| Compound | System | Functional | Remark | C 1s core-level binding energy (CLBE, from the surface's pre-adsorption vacuum level, aligned to one measured peak) [eV] |
|---|---|---|---|---|
| α-cristobalite SiO2(101) with 4.9 single silanols per nm² | C atom (in C12H31AlN3; bonded to 3 H and C; 1.8 Å above the adsorbate-free surface's top heavy atom; one of 3 alike) of reacted Al(NEt2)3 (turned into C12H31AlN3 (with H from the slab, on O)), coverage 0.61 per nm² | HSE06 ΔSCF on r²SCAN+rVV10 geometries | its lab check passed, but had no case like this; other products may be lower | 290.72 |